DFT results

We ran ωB97X on SrAl₂Te₄ (strontium aluminum telluride) (I422) (-2.25% biaxial strain in (001), no Poisson relaxation) and found that its theoretical bandgap is 6.31 eV.
We ran HSE06 on Sn2InN (R3m) and found that its minimum optical phonon frequency ω_min at the Γ point (imaginary modes negative) is -51.79 1/cm.
When InGa₅B₂Sb₈ (R3m) (uniaxial strain ε = -2% along [112̄0]) is calculated with MACE-MPA-0+D3(BJ) (machine-learned potential), the strain energy E_s is 2.020 meV/atom and the stress along the uniaxial loading direction (positive for tension) is -1.205 GPa.
We ran r2SCAN on ordered Sn₀.₅Ge₀.₅ (Imm2) (shear strain of +2.25% between the [010] and [100] directions) and found that its mean nearest-neighbour distance is 2.568 Å, its shortest Ge nearest-neighbour distance is 2.489 Å and its d_max from Ge to its first coordination shell is 2.684 Å.
We ran PBEsol on Sc₂Se₂Te (Immm) and found that its CBM effective mass is 0.41 m0.
We ran PBEsol on AgSnCl3 (P1) and found that its formation energy from the elements is -0.79 eV atom⁻¹.
When Y₂ScGaN₄ (yttrium scandium gallium nitride) (R3m) is calculated with PET-OMAD-S+D3(BJ) (machine-learned potential), the formation energy from the elements is -1.56 eV atom⁻¹.
When the Ta-Co compound Ta₅Co (P2/m) is calculated with HSE06, the theoretical bandgap is 0.00 eV.
When HfNbTi2C4 (Pmm2) is calculated with r2SCAN, the a is 3.147 Å, the lattice parameter b is 4.455 Å, the c is 6.287 Å, the theoretical density is 7.820 g/cc and the mean nearest-neighbour distance is 2.198 Å.
When Hf₃TiZr₄N₂ (hafnium titanium zirconium nitride) (Fmmm) is calculated with PET-MAD-S 1.6 (machine-learned potential), the incompressibility is 127 GPa.
We ran r²SCAN+SOC on KInSe (potassium indium selenide) (Cmcm) (lattice fixed to that of KAuSe) and found that its electronic density of states near the Fermi level (within about 0.2 eV) is 0.340 states/eV per atom.
When Ta₅NbC₆ (tantalum niobium carbide) (P6̄2m) is calculated with rSCAN (remark: doubtful: it includes the strain energy of another functional's geometry), the formation energy from the elements is -0.25 eV atom⁻¹.
We ran PBEsol on the Ba-La-Pd-Au compound BaLaPd₆Au₄ (Immm) and found that its theoretical density is 12.18 g/cc, its mean nearest-neighbour distance is 2.783 Å, its a is 5.505 Å, its lattice parameter b is 8.845 Å, its c is 9.537 Å and its mean Ba-site bond distance (CN = 18) is 3.424 Å.
We ran r2SCAN on Ga₂SeTeS (Cc) and found that its theoretical bandgap is 1.29 eV.
We ran r2SCAN on stannite Cu₂HgSnS₄ (+1.5% biaxial strain in (001), no Poisson relaxation) and found that its strain energy E_s is 4.424 meV/atom and its half-trace of the in-plane stress tensor (compression negative) is 2.142 GPa.
When the Mn-Co-Ga compound MnCo₄Ga₃ (R3̄m) is calculated with r2SCAN, the minimum optical phonon frequency ω_min at the Γ point (imaginary modes negative) is 132.8 1/cm.
When Mg₅S₂SeTe₂ (Cm) is calculated with r2SCAN (remark: doubtful), the harmonic mean of the directional hole effective masses is 0.688 m0.
When Li₄CuNBrCl (Imm2) is calculated with LDA, the formation energy from the elements is -1.17 eV atom⁻¹.
We ran HSE06 on ordered Ba₀.₅Sr₀.₅ (Cmmm) and found that its minimum optical phonon frequency ω_min at the Γ point (imaginary modes negative) is 35.37 1/cm.
We ran r2SCAN on the Nb-Mo-Cu compound NbMo₂Cu (Ama2) and found that its atomic volume is 15.2 Å³ per atom.
We ran AM05 on HfRu₃B (hafnium ruthenium boride) (Pm3̄m) and found that its minimum optical phonon frequency ω_min at the Γ point (imaginary modes negative) is 134.5 1/cm.
When PdAu3 (I4/mmm) is calculated with PBEsol, the theoretical bandgap is 0.00 eV.
We ran PBEsol on Cd₅SSeTe₃ (R3m) and found that its atomic volume is 30.9 Å³ per atom.
We ran DD-RSH-CAM on RbMgH₂F (P4/mmm) (under uniaxial strain of +2.25% in the [110] direction, other dimensions fixed) and found that its theoretical bandgap is 5.40 eV.